ordered Hg₀.₂₅Zn₀.₇₅S (Pm, no. 6), neutral sulfur vacancy (VS) (site 3 of 8), 32-atom cell by GGA-PBEsol → computed widest gap near the Fermi level 1.289 eV, computed gap between filled and empty levels 1.289 eV
PuO2 (Fm-3m), P substituting for O, 12.5% P by WC → net spin moment of the cell 15 μB, largest spin moment on one atom 3.839 μB
Ti₂TaGe₆ (C222, no. 21) by r2SCAN+SOC (remark: doubtful: it includes the strain energy of another functional's geometry) → formation energy -0.34 eV/atom
BiAs₃ (R3̄m, no. 166), (0001) facet, 7.3 Å film by r²SCAN → ionization potential 4.39 eV
La₅P₄S (C2/m, no. 12), phosphorus-site arsenic (AsP) (site 1 of 2), 1 in 12 by LDA (remark: doubtful: it includes the strain energy of another functional's geometry) → substitution energy 0.05 eV
NbWMo4 (Cmm2), (100) surface, 4.7 Å film by rev-vdW-DF2 (remark: doubtful: it includes the strain energy of another functional's geometry) → surface energy 3.56 J/m2
Ca4S3 (R-3m), (10-11) surface, 10.2 Å film by HSE (remark: doubtful: it includes the strain energy of another functional's geometry) → surface energy 1.02 J/m2
rhombohedral perovskite LaGaO₃, lanthanum-site erbium (ErLa), 1 in 6 by GGA-PBEsol → lattice constant a 5.505 Å, lattice constant c 13.20 Å, mean distance from the doped site to its 3 nearest neighbours 2.246 Å, change in volume per atom -1.167 %
Au₂Al (Pnma, no. 62), (001) facet, 13.3 Å film by r2SCAN+SOC → work function 4.88 eV
CdHgS2 (P4/mmm) by r2SCAN+rVV10 → volume 20.5 Å³/atom
PbSnTe2 (R-3m), (11-20) surface, 11.2 Å film by GGA-PBEsol → computed band gap 0.00 eV
CaCuBi (P6₃mc, no. 186), (101̄0) facet, 4.0 Å film by HSE (remark: doubtful: it includes the strain energy of another functional's geometry) → surface energy 0.72 J/m2
ordered Cd₀.₂Zn₀.₈Te (I4̄, no. 82), (100) facet, 9.7 Å film by HSE → ionization potential 5.77 eV
Al₂Rh₂Ni₃Ag (P4̄m2, no. 115) by mBEEF → magnetic moment 0.22 μB/atom
CuSnSb₂ (I4̄2d, no. 122), neutral copper vacancy (VCu), 32-atom cell by GGA-PBEsol → density of states within about 0.4 eV of the Fermi level 0.491 states/eV per atom
HfZr2S2Se4 (Cm) by r2SCAN+D3(BJ) → hole mass (harmonic mean over directions) 0.309 m_e
La₂Pd₃NiGa₂ (P3m1, no. 156), neutral nickel on the gallium site (NiGa) (next to 3 Ni and 3 Pd), 32-atom cell by HSE → density of states within about 0.4 eV of the Fermi level 0.449 states/eV per atom
KRuO₃ (R3̄m, no. 166), (101̄1) facet, 17.9 Å film by HSE (remark: doubtful) → electron affinity 3.20 eV
FeNi₃B₂ (C2, no. 5), neutral iron on the nickel site (FeNi) (next to 4 B, 1 Fe and 10 Ni), 36-atom cell, from the pure elements by MACE-MPA-0 (machine-learned potential) → formation energy 0.21 eV
TiCu₂ (Fd3̄m, no. 227), copper-site cobalt (CoCu), 1 in 16 by r²SCAN (remark: doubtful) → lattice constant a 6.852 Å, mean distance from the doped site to its 6 nearest neighbours 2.437 Å, change in volume per atom -0.646 %
GaAlB2P4 (Cm), neutral P-on-Ga antisite, 32-atom cell by r2SCAN0 → computed widest gap near the Fermi level 1.506 eV, computed gap between filled and empty levels 1.506 eV
M-type GdTaO₄, gadolinium-site lutetium (LuGd), 1 in 4 by GGA-PBEsol → net spin moment of the cell 21 μB, largest spin moment on one atom 6.869 μB
Cr12Ga2Sn (I4/m) by GGA-PBEsol → transverse speed of sound in a polycrystal 3.854 km/s, elastic Debye temperature 558.4 K
Be₃HgS₄ (P4̄3m, no. 215) by HSE → lattice constant a 5.132 Å, density 4.371 g/cm³, mean distance to the nearest neighbour 2.194 Å, mean distance from Hg to its 4 nearest neighbours 2.451 Å
UHg2 (P6/mmm), (10-10) surface, 17.6 Å film by PBEsol+SOC → magnetic moment 1.03 μB/atom
Cd₅Sn₃Se₈ (R3̄m, no. 166), neutral tin vacancy (VSn), 32-atom cell by r²SCAN → mean outward shift of the defect site's first shell of neighbours 0.012 Å, largest shift of a host atom 0.168 Å
Sb₂CrS₆ (C2/m, no. 12) by HSE → computed band gap 0.00 eV
MoCuAl₄ (P4/mmm, no. 123) by vdW-DF3-opt2 → density of states within about 0.4 eV of the Fermi level 0.512 states/eV per atom
K₂CuNbSe₄ (Fddd, no. 70) by HISS → computed band gap 2.84 eV
Zr₃Fe₂Si₃ (Cmcm, no. 63) by LDA → density of states within about 0.4 eV of the Fermi level 0.844 states/eV per atom
ZrSn₃Te₄S₄ (P2/m, no. 10) by rev-vdW-DF2 → mean distance from S to its 3 nearest neighbours 2.636 Å, mean distance from Te to its 3 nearest neighbours 2.939 Å
LiBa5Nb4O15 (R-3m), neutral O vacancy (site 2 of 3), 25-atom cell, from the pure elements by HSE (remark: doubtful: it includes the strain energy of another functional's geometry) → formation energy 5.76 eV